| compound | space group | system | functional | calculated electronic band gap [eV] |
|---|---|---|---|---|
| Na$_6$BiS$_2$ | P$\bar{3}$m1 | - | r2SCAN+rVV10 | 0.00 |
| CaYGaSe4 | Pnma | start: r²SCAN | GW (G0W0@r2SCAN) | 3.43 |